First-principles data

Q: What does SevenNet-0 (machine-learned potential) give for corundum-type Ga2O3?
A: The lowest optical-branch frequency at the BZ center (negative for an imaginary mode) is 135.9 1/cm.

Q: What does GGA-PBE give for AuAg2In in P3m1?
A: The lowest optical-branch frequency at the BZ center (negative for an imaginary mode) is 41.50 1/cm.

Task: estimate the Tersoff (force field) result for 2H-Si0.5Ge0.5 (uniaxial [1-100] strain of -1%).
Answer: lowest optical-branch frequency at the BZ center (negative for an imaginary mode) 126.5 1/cm

Task: estimate the optB88-vdW result for NiAs-type PtSn (uniaxial [11-20] strain of -2%).
Answer: lowest optical-branch frequency at the BZ center (negative for an imaginary mode) 63.56 1/cm

Q: What does GGA-PBEsol give for trigonal ordered Sc0.5Al0.5N in P3m1?
A: The lowest optical-branch frequency at the BZ center (negative for an imaginary mode) is 207.4 1/cm.

Q: What does MACE-MPA-0 (machine-learned potential) give for rhombohedral CuGaO2 in R3m?
A: The lowest optical-branch frequency at the BZ center (negative for an imaginary mode) is 84.36 1/cm.

Task: estimate the PET-OMat-S (machine-learned potential) result for hexagonal VN in P6_3/mmc (ε_biax = +1% in the (0001) plane).
Answer: lowest optical-branch frequency at the BZ center (negative for an imaginary mode) 240.7 1/cm

Task: estimate the PET-OMat-S (machine-learned potential) result for hexagonal Ni2Mo in P6_3/mmc.
Answer: lowest optical-branch frequency at the BZ center (negative for an imaginary mode) 79.72 1/cm

Q: What does MACE-MPA-0 (machine-learned potential) give for Pb2FeH6 in Fm-3m?
A: The lowest optical-branch frequency at the BZ center (negative for an imaginary mode) is 36.83 1/cm.

Q: What does MACE-MPA-0 (machine-learned potential) give for trigonal ordered CdS0.5Se0.5 in P3m1?
A: The lowest optical-branch frequency at the BZ center (negative for an imaginary mode) is 37.26 1/cm.

Q: What does PET-OMat-S (machine-learned potential) give for Cu4NH in P-43m (+2.4% biaxial strain in the (001) plane, other dimensions held)?
A: The lowest optical-branch frequency at the BZ center (negative for an imaginary mode) is 56.98 1/cm.

Q: What does PET-OMAD-S+D3(BJ) (machine-learned potential) give for rhombohedral PbSnAs2 in R3m?
A: The lowest optical-branch frequency at the BZ center (negative for an imaginary mode) is 23.80 1/cm.

Task: estimate the MACE-MPA-0 (machine-learned potential) result for tetragonal YSiGeNbO8 in I-4m2.
Answer: lowest optical-branch frequency at the BZ center (negative for an imaginary mode) 114.1 1/cm

Task: estimate the SevenNet-0 (machine-learned potential) result for Ga4AlAs5 in Imm2.
Answer: lowest optical-branch frequency at the BZ center (negative for an imaginary mode) 60.96 1/cm

Q: What does SevenNet-l3i5 (machine-learned potential) give for monoclinic LaAlNb2O8 in C2?
A: The lowest optical-branch frequency at the BZ center (negative for an imaginary mode) is -33.39 1/cm.

Task: estimate the PET-OMAD-S (machine-learned potential) result for trigonal ordered Cd0.5Zn0.5S in P3m1.
Answer: lowest optical-branch frequency at the BZ center (negative for an imaginary mode) 53.33 1/cm